First-principles data

1. the (3 3 10)[1-10] symmetric tilt grain boundary in C11b MoSi2: DFT (r2SCAN) largest interstitial void radius, measured to the nearest nucleus 2.15 Å
2. the Σ9 (11 11 -1)/(-1-11)[1-10] asymmetric tilt grain boundary in fcc Ir: DFT (r2SCAN) largest interstitial void radius, measured to the nearest nucleus 2.15 Å
3. Σ17 (530)[001] symmetric tilt grain boundary in C11b WSi2: DFT (r2SCAN) largest interstitial void radius, measured to the nearest nucleus 2.13 Å
4. symmetric [11̄00] tilt GB on the (112̄4) plane in hcp Os: DFT (r2SCAN) largest interstitial void radius, measured to the nearest nucleus 2.24 Å